{"compound": "CuIrSc2", "space_group": "Fm-3m, no. 225", "method": "r2SCAN", "cell parameter a [angstrom]": 6.443, "density [g cm⁻³]": 8.583, "average distance from each atom to its closest neighbor [angstrom]": 2.790, "distance from scandium to the closest atom in its first coordination shell [angstrom]": 2.790, "distance from Sc to its farthest first-shell neighbor [angstrom]": 2.790}